amorphous indium gallium zinc oxide with an atomic ratio of In:Ga:Zn = 2:1:3, O atom (bonded to 1 In, 1 Ga and 2 Zn at 1.86 to 2.18 Å), melt-quench model no. 7, without defects by r2SCAN meta-GGA (remark: such values missed their lab check; a learned potential made the glass) => ¹⁷O quadrupolar coupling constant C_Q 2.72 MHz, quadrupolar asymmetry parameter ηQ 0.36
indium gallium oxide (amorphous, 2 In per 1 Ga), Ga atom (bonded to 5 O; 3.34 Å from the defect) at interstitial H (charge -1; as H on metal; nearest metals In at 1.9 Å, In at 1.9 Å, Ga at 2.6 Å, In at 3.2 Å and Ga at 3.3 Å) by r2SCAN meta-GGA (remark: not checked against measurements; a learned potential made the glass; usually not the lowest form at this charge; includes a lasting rearrangement of the glass; without the cell's charged background, about 0.2 eV higher per unit of positive charge; with the core hole its sign may differ) => initial-state chemical shift of the Ga 1s binding energy from its mean in the defect-free film 0.00 eV, initial-state Ga 1s core-level shift (CLS) from the same atom's binding energy in the pristine structure 0.01 eV